quartz (SiO2) in P3221, B interstitial (B_i), atoms exchanged with reservoirs of the pure elements | rev-vdW-DF2 with HSE06 band edges (remark: a lower state may be missing; not checked against measurements) | E_form (EF at midgap) 3.32 eV | preferred defect charge q with the electron chemical potential at mid-gap 1 e
substitutional H on an O site (H_O) in low-density amorphous InGaZnO4 (5.53 g/cm³), site-averaged value | DD-PBE0 (remark: a learned potential made the glass; not checked against measurements; leaves out levels buried in the valence band, so may be too shallow; some of its traps are shallow in r2SCAN, and may ionise in a larger cell) | occupied KS defect level relative to the CBM, charge state -1 -2.02 eV
diamond cubic Si in Fd-3m, Ga–vacancy pair (V_Si–Ga_Si), charge 0, spin 1/2, about Cs symmetry, nucleus: Si with 4 Si at 2.36 Å, 3.83 Å from the atom with the most spin | HSE06 (remark: the isotropic part lacks core polarization) | ²⁹Si A-tensor principal component of least magnitude -20.5 MHz | ²⁹Si A-tensor principal component of second-largest magnitude -21.3 MHz | ²⁹Si principal hyperfine coupling constant of largest magnitude -33.7 MHz
Ru(0001) surface with a 1/4 ML p(2×2) oxygen adlayer in hcp hollow sites, Si atom (in C4H12N2Si; bonded to 2 N, and to O and Ru of the surface) of reacted SiH2(NMe2)2 (split into C4H12N2Si (on O and Ru) and 2 × H (on Ru)), surface concentration Γ = 0.99 nm⁻² | PBEsol ΔSCF on r²SCAN+rVV10 geometries (remark: its lab check passed, but had no case like this; other products may be lower) | Fermi-referenced Si 2p3/2 XPS binding energy calibrated to a single measured peak 100.42 eV
Ce-substituted Pca2₁ HfO2, 12.5% of cation sites, (111) layer biaxially strained by +2%, one Hf28Ce4O64 quasirandom cell, no configurational averaging | r²SCAN+rVV10 | mean Z* of Ce 5.45 e | mean Z* of Hf 5.27 e | mean Z* of O -2.64 e
a free-standing (101) film of 8 cation layers cut from polar orthorhombic (Pca21) HfO2, polar axis c, with 5 H2O taken up on each face per 36 Å² cell | r²SCAN+rVV10 (remark: not checked against measurements; it may have no barrier to the lower form; only metastable) | percent change in the distance between cation planes 1 and 2 with respect to the bulk (counting from the positively polarized surface) -7.1 % | percent change in the distance between cation planes 2 and 3 with respect to the bulk (counting from the positively polarized surface) 1.8 % | percent change in the distance between cation planes 3 and 4 with respect to the bulk (counting from the positively polarized surface) 1.9 % | percent change in the distance between cation planes 4 and 5 with respect to the bulk (counting from the positively polarized surface) 0.9 % | percent change in the distance between cation planes 5 and 6 with respect to the bulk (counting from the positively polarized surface) 1.5 % | percent change in the distance between cation planes 6 and 7 with respect to the bulk (counting from the positively polarized surface) 0.5 %
Zr-N bond-breaking reaction in wet etching of an oxidized zirconium nitride surface (modeled as the cluster Zr(OH)3-NHZr(OH)3) by aqueous HCl, with 3 extra waters treated explicitly, 1 mol L⁻¹ preassembled etchant, metal first coordinates the incoming group | ωB97M-V/C-PCM//B3LYP-D4 (remark: this method missed its lab check; no saddle was found, so a constrained structure stands in for it; includes the metal's uptake of water; the metal may hold too few waters; forms with a further bridge, which can be much lower, were left out) | G_rel(TS2) at 25 °C (Zr–N bond rupture, isolated reactants = 0) -171.3 kJ mol⁻¹
hydroxylated anatase TiO2(001), with 4.7 terminal OH per nm², etch step HF(g) → F (on 1 Ti) + H (on 1 O) (HF splitting its H-F bond, starting over Ti and O), 1.28 nm² cell | rev-vdW-DF2//r²SCAN+rVV10 (remark: not checked against measurements) | activation barrier relative to the adsorbed state 0.16 eV | saddle-point energy relative to the separated reactants -0.12 eV | reverse barrier 0.32 eV
Cs–Ir pair (neutral atoms, isolated), lowest electronic state found, relative to the separated-atom limit | scalar-relativistic Hartree-Fock (remark: not checked against measurements) | interatomic potential at 0.9 Å 545.7 eV | interatomic potential at 1 Å 346.8 eV | interatomic potential at 1.1 Å 221.1 eV
amorphous HfO2 on amorphous InGaZn4O7, added N atom (bonded to 1 H at 1.02 Å, 1 Ga at 1.91 Å, 1 Zn at 2.02 Å and 1 Hf at 2.16 Å; 0.7 Å into the amorphous InGaZn4O7 from the interface) at an O vacancy with added NH (charge 0; 1.2 Å into the amorphous InGaZn4O7 from the interface) in a stack | HSE06 ΔSCF (remark: atoms' shifts narrowly missed their lab check; one small model of the interface) | ECL(N 1s) − E_VBM(a-InGaZn4O7) on a binding-energy scale calibrated to one measured line 394.79 eV
amorphous Si3N4 with 4.3 NH2 and 4.3 NH per nm², inhibitor layer of pinacolborane (bound by HBpin + H* → BC6H12O2* + H2), 1.16 nm² cell, 0.9 molecules per nm² | r²SCAN+rVV10 (remark: one patch of a glass that a learned potential made; the slab has a lower form) | HOMO level of the slab relative to vacuum -4.36 eV | lowest unoccupied state of the slab, referenced to vacuum -0.60 eV
a free-standing (001) film of 6 cation layers cut from polar orthorhombic (Pca21) Hf0.5Zr0.5O2, polar axis c, Hf and Zr in alternate planes, with 2 × (O added as a peroxide) on each face per 26 Å² cell, faces named by its polarization as cut | r²SCAN+rVV10 (remark: not checked against measurements; the film left that phase as it relaxed, and what it became depends on the search) | mean cation–O bond length for 3-coordinate O on the positively polarized surface 2.06 Å | mean Bader partial charge on oxygen atoms bridging 3 cations at the face toward which the polarization points -1.27 e | mean cation–O bond length for 4-coordinate O on the positively polarized surface 2.23 Å | mean Bader partial charge on oxygen atoms bridging 4 cations at the face toward which the polarization points -1.34 e | mean bond length of peroxide O bound to 2 cations (at the polarization's positive face) 2.21 Å | mean Bader charge of peroxide O bound to 2 cations (at the polarization's positive face) -0.67 e
V–Ag pair (neutral atoms, isolated), lowest electronic state found, relative to the separated-atom limit | scalar-relativistic PBE0 (remark: not checked against measurements) | interatomic potential at 2 Å 0.665 eV | interatomic potential at 2.2 Å -0.678 eV | interatomic potential at 2.4 Å -1.227 eV
C in Fd-3m, substitutional N atom (N_C) | r²SCAN with HSE06 band edges (remark: this method missed its lab check on levels) | ZPL position for hole capture by a center of charge 0 3.37 eV | relaxation energy for hole capture in charge state 0 1.12 eV | mean phonon energy of the q → q + 1 hole-capture transition with q = 0 75 meV | S (Huang–Rhys, lower bound) for h⁺ capture at q = 0 15.0 | classical NMP hole-capture barrier (initial charge state 0) 1.12 eV | luminescence band width at room temperature for capture of a hole by the defect with charge 0 0.72 eV
substrate-free ZrO2 film with a thickness of 6 cation layers, cut parallel to the (001) plane of the polar Pca21 crystal, 1 NH3 added per 27 Å² cell on each of the two surfaces, polar c axis, (+) and (−) faces those of the as-cut slab | r²SCAN+rVV10 (remark: not checked against measurements; the film left that phase as it relaxed, and what it became depends on the search) | effective coordination number in cation layer 1, counted from the positively polarized surface 5.9 | effective coordination number in cation layer 2, counted from the positively polarized surface 6.7 | effective coordination number in cation layer 3, counted from the positively polarized surface 6.8 | effective coordination number in cation layer 4, counted from the positively polarized surface 6.8 | effective coordination number in cation layer 5, counted from the positively polarized surface 6.7 | effective coordination number in cation layer 6, counted from the positively polarized surface 5.9
zinc-blende GeSi, K at the Ge position (K_Ge) | HSE06 (remark: a further charge may be stable) | q_max (stable charge states) 0.00 e